{"compound": "MgWN2", "space_group": "No. 194", "method": "r²SCAN", "shear modulus [GPa]": 214, "Young's modulus [GPa]": 512}
{"compound": "Ag2MoO4", "space_group": "No. 227", "method": "r²SCAN", "shear modulus [GPa]": 11, "Young's modulus [GPa]": 32}